Ca<sub>2</sub>Pd<sub>2</sub>Sn<sub>3</sub> in C2/m, no. 12 | r2SCAN | 4d orbital population per Pd atom (occupied states) 9.4 | band center ε_4d − E<sub>F</sub> of occupied Pd states -3.47 eV | 5s orbital population per Sn atom (occupied states) 1.5 | band center ε_5s − E<sub>F</sub> of occupied Sn states -7.62 eV | 5p orbital population per Sn atom (occupied states) 3.1 | band center ε_5p − E<sub>F</sub> of occupied Sn states -2.98 eV
Fe3Ge in Pm-3n | r2SCAN | 3d orbital population per Fe atom (occupied states) 6.8 | band center ε_3d − E<sub>F</sub> of occupied Fe states -2.79 eV | 4s orbital population per Ge atom (occupied states) 1.5 | band center ε_4s − E<sub>F</sub> of occupied Ge states -9.84 eV | 4p orbital population per Ge atom (occupied states) 3.4 | band center ε_4p − E<sub>F</sub> of occupied Ge states -4.40 eV
K<sub>2</sub>Pu<sub>3</sub>O<sub>8</sub>(SeO<sub>3</sub>)<sub>2</sub> in P-1, no. 2 | r²SCAN+U | 3p orbital population per K atom (occupied states) 6.0 | K 3p-band center vs. VBM (occupied states) -11.67 eV | 6d orbital population per Pu atom (occupied states) 1.6 | Pu 6d-band center vs. VBM (occupied states) -3.72 eV | 5f orbital population per Pu atom (occupied states) 4.8 | Pu 5f-band center vs. VBM (occupied states) -2.05 eV
Y<sub>4</sub>RuIr<sub>3</sub> in I4/mmm, no. 139 | r2SCAN | 4d orbital population per Y atom (occupied states) 2.1 | band center ε_4d − E<sub>F</sub> of occupied Y states -2.48 eV | 4d orbital population per Ru atom (occupied states) 7.5 | band center ε_4d − E<sub>F</sub> of occupied Ru states -1.55 eV | 5d orbital population per Ir atom (occupied states) 8.1 | band center ε_5d − E<sub>F</sub> of occupied Ir states -2.42 eV